compound  symmetry  theory  DOS effective mass m*_DOS (holes) [m_0]  Nv at room temperature [per cm³]  valence-band separation Ev1 − Ev2 [eV]
In2(C2O4)3·6H2O  P21/c  r²SCAN+rVV10  14  1.3e+21  0.00
SnMgI₄  C2/m, No. 12  r²SCAN+rVV10  0.72  1.5e+19  1.23